Simulation summary

tetragonal Ti3MoCuNi (space group I4/mmm), -1% biaxial strain in the (110) plane by r2SCAN -> lowest zone-centre optic mode frequency (negative when imaginary) -54.89 1/cm
LuNiZn4 (space group P-6m2) by LDA -> cell volume per atom 14.4 Å³ per atom